DFT results

## α-cristobalite SiO2(101) surface with a single-silanol density of 4.9 nm⁻², reaction O-GeH3* + O3 → O-GeH2(OOOH)* (oxidant's insertion; following O-H* + Ge2H6 → O-GeH3* + GeH4; the grafted Ge is bonded to one O of the surface; GeH3 = germyl), lateral cell area of 1.63 nm²
transition-state theory on ωB97M-V//r2SCAN+rVV10 results
remark: not checked against measurements; one determinant describes ozone poorly
log10 of the rate constant of crossing the barrier in s⁻¹ (from the adsorbed state, 300 °C): 7.2
log10 of the rate constant of crossing the barrier in s⁻¹ (from the adsorbed state, 400 °C): 7.8